Computed values

trigonal C1 Ta2 (P-3m1), ruthenium diffusing by the vacancy mechanism, on Ta's site, paired with a vacancy of Ta by optB86b-vdW on r2SCAN geometries (remark: not checked against measurements; a structure wasn't relaxed in its final electronic state; activation energies built on it missed their lab check) => migration barrier (within the (001) plane) 2.78 eV, upper bound on the migration barrier (in all three dimensions) 3.38 eV, top of the highest hop in which the guest moves (above the lowest guest-vacancy pair) 2.78 eV
CH3C(CH3)N(a) → CH3C(CH2)N(a) + H(a) on the Mo(111) facet by r2SCAN+rVV10//rev-vdW-DF2 (remark: not checked against measurements) => reaction energy (each species adsorbed separately) -0.63 eV
aqueous-phase [Zr(C2O4)2(H2O)4], square antiprismatic, singlet, ligand bound by 4 carboxyl O; ligand, in any protonation state: oxalate by B3LYP-D4/C-PCM with no outer waters => O-H bond length of the most positive H 0.972 Å, zero-point energy 401.0 kJ/mol, coordination number of Zr 8
w-AlN, substitutional tin impurity at the aluminum site (Sn_Al), charge -1, no free-carrier scattering, 1e20 defects/cm³, averaged over directions by HSE06 (partly with r2SCAN force constants) + T-matrix and Boltzmann transport (remark: the same calculation in r2SCAN missed its lab check on dopants that give free carriers) => lattice thermal conductivity at 300 K (with only the defect's mass change) 141 W/(m K)